Computed values

Q: What does HSE06 give for LaRhGe (010) (C2/m) (8.8 Å thick)?
A: The electronic DOS in a window of about ±0.2 eV centered on the Fermi energy is 0.574 states/eV per atom.

Q: What does HSE06 give for ScHfIr₂ (100) (I4/mmm) (4.4 Å thick)?
A: The electronic DOS in a window of about ±0.2 eV centered on the Fermi energy is 0.554 states/eV per atom.